Simulation summary

Compound, Space group, Case, Theory, Remark, Result
covellite CuS, P63/mmc, -, PBE+D3(BJ), -, theoretical E_gap 0.0 eV
orthorhombic Pb₃Sb, Pmmm, -, PET-OMat-S (machine-learned potential), doubtful: it relaxed to a cell whose proportions differ from the given one's by over 8%, formation energy 0.0 eV per atom
trigonal CoGe₅O₁₄Sr₃, P321, -, PBE+U, -, magnetic moment per atom 0.1 μ_B/atom
orthorhombic Cl₂Li₅PS₄, Amm2, uniaxial strain ∥ [010]: +1.5%, DFT (LDA), -, effective mass of electrons 1.19 m0